At the r²SCAN level, an O atom (bonded to 4 In; 3.57 Å from the defect) at an O vacancy (charge 0; the missing O was bonded to 4 In; nearest metals In at 1.9 Å, In at 2.3 Å, In at 2.6 Å, In at 2.6 Å and In at 2.8 Å) in a-In–Ga–Zn–O with cation ratio In:Ga:Zn = 3:1:1 (remark: such values missed their lab check; a learned potential made the glass; it may ionize in a larger cell) shows a quadrupole coupling C_Q of ¹⁷O of -1.60 MHz and a field-gradient asymmetry η of 0.55.

At the HSE06 on r2SCAN geometries level, an O atom (bonded to 3 In and 1 Ga; 3.24 Å from the defect) at an O vacancy (charge 0; the missing O was bonded to 2 In and 1 Ga; nearest metals Ga at 1.6 Å, In at 2.0 Å, In at 2.6 Å, In at 3.1 Å and In at 3.4 Å) in indium gallium oxide (amorphous, 2 In per 1 Ga) (remark: such values missed their lab check; a learned potential made the glass) shows a quadrupole coupling C_Q of ¹⁷O of 1.97 MHz.

According to LAK on r2SCAN geometries, an O atom (bonded to 3 Ga; 3.32 Å from the defect) at interstitial H (charge -1; as a hydroxyl; nearest metals Ga at 2.4 Å, Ga at 2.5 Å, Ga at 2.5 Å, Ga at 2.7 Å and Ga at 2.8 Å) in indium gallium oxide (amorphous, 1 In per 5 Ga) (remark: such values missed their lab check; a learned potential made the glass; metals trap two of the electrons, and in HSE06 such forms are almost never as stable as charge +1) has a quadrupole coupling C_Q of ¹⁷O of 4.66 MHz.

At the HSE06 on r2SCAN geometries level, an O atom (bonded to 1 In, 1 Ga and 2 Zn; 2.76 Å from the defect) at an O vacancy holding one H (charge -1; as H on metal; the missing O was bonded to 2 In, 1 Ga and 1 Zn; nearest metals In at 1.7 Å, Ga at 1.8 Å, Zn at 2.3 Å, In at 2.5 Å and Zn at 3.8 Å) in a-In–Ga–Zn–O with cation ratio In:Ga:Zn = 4:1:1 (remark: such values missed their lab check; a learned potential made the glass; metals trap two of the electrons, and in HSE06 such forms are almost never as stable as charge +1) shows a quadrupole coupling C_Q of ¹⁷O of 3.32 MHz.

According to LAK on r2SCAN geometries, an O atom (bonded to 3 Ga at 1.84 to 2.10 Å) in amorphous Ga2O3 (defect-free, quenched sample 8) (remark: such values missed their lab check; a learned potential made the glass) has a quadrupole coupling C_Q of ¹⁷O of 4.83 MHz.

According to HSE06 on r2SCAN geometries, an O atom (bonded to 2 Ga and 1 Zn; 3.82 Å from the defect) at interstitial H (charge +1; as a hydroxyl; nearest metals Ga at 2.4 Å, Zn at 2.5 Å, Zn at 2.5 Å, Zn at 2.7 Å and Zn at 2.7 Å) in gallium zinc oxide (amorphous, 1 Ga per 2 Zn) (remark: such values missed their lab check; a learned potential made the glass; includes a lasting rearrangement of the glass; the sign means little, as η is near 1) has a quadrupole coupling C_Q of ¹⁷O of 4.17 MHz.

At the LAK on r2SCAN geometries level, an O atom (bonded to 2 In and 2 Zn at 1.93 to 2.29 Å) in amorphous In-Zn oxide (In:Zn = 1:5) (defect-free, quenched sample 4) (remark: such values missed their lab check; a learned potential made the glass) shows a quadrupole coupling C_Q of ¹⁷O of 1.57 MHz.

At the HSE06 on r2SCAN geometries level, an O atom (bonded to 1 Ga and 3 Zn; 3.73 Å from the defect) at interstitial H (charge -1; as a hydroxyl; nearest metals Zn at 2.2 Å, Zn at 2.5 Å, Ga at 2.7 Å, Ga at 2.8 Å and Ga at 3.0 Å) in amorphous Ga-Zn oxide (Ga:Zn = 1:1) (remark: such values missed their lab check; a learned potential made the glass; metals trap two of the electrons; the sign means little, as η is near 1) shows a quadrupole coupling C_Q of ¹⁷O of 2.23 MHz.

According to HSE06 on r2SCAN geometries, an O atom (bonded to 3 In; 3.99 Å from the defect) at interstitial H (charge +1; as a hydroxyl; nearest metals In at 2.5 Å, In at 2.6 Å, In at 2.6 Å, In at 2.8 Å and In at 3.1 Å) in a-In–Ga–Zn–O with cation ratio In:Ga:Zn = 10:1:1 (remark: such values missed their lab check; a learned potential made the glass; includes a lasting rearrangement of the glass) has a quadrupole coupling C_Q of ¹⁷O of 3.29 MHz.

At the LAK on r2SCAN geometries level, an O atom (bonded to 3 In and 1 Zn at 2.13 to 2.32 Å) in indium zinc oxide (amorphous, 2 In per 1 Zn) (quenched structure 5, no defects) (remark: such values missed their lab check; a learned potential made the glass) shows a quadrupole coupling C_Q of ¹⁷O of 4.17 MHz.

At the r2SCAN with semicore states level, an O atom (bonded to 1 Ga and 3 Zn at 1.86 to 2.16 Å) in gallium zinc oxide (amorphous, 1 Ga per 5 Zn) (quenched structure 3, no defects) (remark: such values missed their lab check; a learned potential made the glass) shows a quadrupole coupling C_Q of ¹⁷O of -3.42 MHz.

According to HSE06 on r2SCAN geometries, an O atom (bonded to 2 Ga and 1 Zn; 3.09 Å from the defect) at an O vacancy holding two H (charge +2; as one H on metal and a hydroxyl; the missing O was bonded to 2 Ga and 1 Zn; nearest metals Ga at 1.7 Å, Zn at 2.0 Å, Ga at 2.5 Å, Zn at 2.9 Å and Ga at 3.1 Å) in gallium zinc oxide (amorphous, 2 Ga per 1 Zn) (remark: such values missed their lab check; a learned potential made the glass; includes a lasting rearrangement of the glass) has a quadrupole coupling C_Q of ¹⁷O of 5.64 MHz.